DFT results

With one-shot HSE06 on r2SCAN+rVV10 orbitals and geometries, we obtain for a freestanding (010)-oriented brookite (Pbca) TiO2 film 6 cation layers thick (Miller indices referred to a 9.2 × 5.4 × 5.1 Å cell, 5 H2O adsorbed per 47 Å² surface cell on each side) (remark: not checked against measurements; some molecules are loosely bound and turn easily; sensitive to the arrangement of H; one-shot gaps come out too wide in this compound; the k-mesh can miss a band edge) an electron affinity (from the bulk band edge, mean of both faces) of 3.56 eV.
With r2SCAN ΔSCF on r2SCAN+rVV10 geometries, we obtain for a surface Al atom (bonded to 3 O, and to F of the adsorbate; 1.7 Å below the adsorbate-free surface's top heavy atom) beside reacted HF (split into F (on Al) and H2O (with OH from the slab, with no bond to the surface)) on hydroxyl-terminated alpha-Al2O3(0001) with 5.1 terminal and 5.1 bridging OH groups per square nanometer (surface coverage 0.73 nm⁻²) (remark: its lab check passed, but had no case like this; other products may be lower) a core-level Al 2p3/2 binding-energy shift (relative to the substrate's own line) of 0.16 eV, an initial-state part of the Al 2p3/2 shift (relative to the substrate's own line) of -0.40 eV and a final-state (screening) part of the Al 2p3/2 shift (relative to the substrate's own line) of 0.56 eV.
With HSE06 ΔSCF on r2SCAN+rVV10 geometries, we obtain for a surface O atom (bonded to 3 Hf, and to Mo of the adsorbate; 1.6 Å below the adsorbate-free surface's top heavy atom) beside the adsorbed product of the step O-H* + O-MoO2Cl* → (O)2MoO2* + HCl (earlier: MoO2Cl2 binds at O-H and loses Cl as HCl) on hydroxylated (-111) surface of monoclinic HfO2 with 2.3 terminal and 2.3 bridging OH groups per nm² (surface coverage 0.76 nm⁻²) (remark: its lab check passed, but had no case like this; the product may have lower forms) a core-level O 1s binding energy (from the vacuum level of the adsorbate-free surface, calibrated to one measured line) of 534.72 eV and a core-level O 1s binding-energy shift (relative to the substrate's own line) of -0.47 eV.
With r2SCAN with HSE06 band edges, we obtain for a palladium atom occupying a carbon lattice site (Pd_C) in silicon carbodiimide nitride [Aea2] (remark: less sure for a partly filled d or f shell; an unsure finite-size correction; the carriers may be the host's own; a charge may not be stable; the host's gap may be too narrow) a transition level above valence band (-2/-3) of 4.51 eV and a transition level below conduction band (-2/-3) of 1.26 eV.
With r2SCAN, we obtain for an O atom (neighbours Ga at 1.83 Å (which has 4 O), Ga at 1.97 Å (5 O), In at 2.16 Å (5 O); 3.82 Å from the defect) at an O vacancy (charge 0; the missing O was bonded to 1 Ga and 2 Zn; nearest metals Zn at 1.5 Å, Ga at 1.7 Å, Zn at 1.9 Å, Ga at 3.2 Å and In at 3.6 Å) in amorphous In-Ga-Zn oxide (In:Ga:Zn = 1:4:1) (remark: not checked against measurements; a learned potential made the glass; includes a lasting rearrangement of the glass; with the core hole its sign may differ) an initial-state O 1s binding-energy shift (relative to its element's mean in the defect-free film) of -0.20 eV and an initial-state O 1s binding-energy shift (relative to the same atom without the defect) of -0.67 eV.
Calculations on the reaction Ni(CH3CH(CH2)CH3)(tmeda)Cl* → Ni(tmeda)Cl* + CH3CH(CH2)CH3* on Al-terminated NiAl(100) (tmeda: tetramethylethylenediamine) with rev-vdW-DF2 (remark: this method missed its lab check; no saddle, as the path falls straight to the products; further bonds break past the saddle) yield an energy of the proposed path's top above the adsorbed reactant of 0.25 eV.
Calculations on the cleavage of the Hf–O bond by H3PO4 in water for the Hf(OH)3-OHf(OH)3 cluster model of HfO2 (without additional explicit water molecules, etchant 1 mol L⁻¹, route in which the metal binds the incoming group first) with r2SCAN-D4/SMD//B3LYP-D4 (remark: this method missed its lab check; the change with temperature is unreliable; the metal has fewer neighbors than in many solids, so may react far more easily than its film; the metal may hold too few waters; ωB97M-V's barriers on metals are below measured ones; forms with a further bridge, which can be much lower, were left out) yield a log10 of the Eyring rate per bond in s⁻¹ (80 °C, 1 mol/L of etchant) of 3.5 and a log10 of the Eyring rate per bond in s⁻¹ (160 °C, 1 mol/L of etchant) of 5.1.
With r2SCAN+rVV10, we obtain for the band of the umbrella of CH3 bonded to Si (3 modes per cell) at the reacting site before the step O-SiMe3* + ZnEt2 → O-ZnEt* + SiMe3Et (earlier: SiMe3(NMe2) binds at O-H and loses NMe2 as HNMe2) on α-cristobalite SiO2(101) with 4.9 single silanols per nm² (1.6 nm² cell) (remark: such values missed their lab check in r2SCAN+rVV10) a harmonic wavenumber (intensity-weighted mean) of 1272 cm-1 and a harmonic wavenumber with D in place of H of 1013 cm-1.
Calculations on O on C's site next to S on C's site in 4H-SiC [P63mc] (4H polytype, charge +1, spin 1/2, on the hexagonal site of C and the hexagonal site of C, about C1 symmetry, nucleus: S with 4 Si at 2.15 to 2.48 Å, part of the defect, 3.61 Å from the atom with the most spin) with HSE06 (remark: probably depends on the cell's size; sensitive to the k-mesh; the isotropic part lacks core polarization) yield an isotropic ³³S hyperfine coupling a of 3.25 MHz and an axial ³³S hyperfine coupling b (A∥ = a + 2b) of 1.39 MHz.
Calculations on the reaction CH3CH(CH3)OH* → CH3CH(CH3)O* + H* on Ru(0001) precovered with 2.5 acac per nm² (1.59 nm² cell, acac: acetylacetonate) with r2SCAN+rVV10//rev-vdW-DF2 (remark: the same calculation in rev-vdW-DF2 missed its lab check on clean surfaces' barriers; the barrier may be too high, as the path starts above the reactants' lowest state; any barrier to entering the layer is left out) yield an energy of the transition state relative to the gas-phase reactant of -0.08 eV.
With DD-r2SCAN, we obtain for Mn on Zr's site in monoclinic ZrO2 [P21/c] (net spin 1 μB at charge +2 and 2 μB at charge +1) (remark: the spin is unsure; may be a broken-symmetry spin state; such values missed their lab check) a relaxation energy (charge +2, from the geometry of charge +1) of 1.02 eV, a Huang Rhys factor (charge +2, from the geometry of charge +1) of 26, an effective phonon energy (charge +2, along the +2/+1 configuration coordinate) of 33 meV, a relaxation energy (charge +1, from the geometry of charge +2) of 1.05 eV, a Huang Rhys factor (charge +1, from the geometry of charge +2) of 24 and an effective phonon energy (charge +1, along the +2/+1 configuration coordinate) of 37 meV.
Calculations on a C atom (bonded to 3 F and C; one of 2 alike) of intact adsorbed hexafluoroacetylacetone (enol) on bare h-La2O3(0001) (surface coverage 0.83 nm⁻²) with r2SCAN ΔSCF on r2SCAN+rVV10 geometries (remark: its lab check passed, but had no case like this; a little less sure, as it converged slowly) yield a core-level C 1s binding energy (from the vacuum level of the adsorbate-free surface, calibrated to one measured line) of 296.73 eV.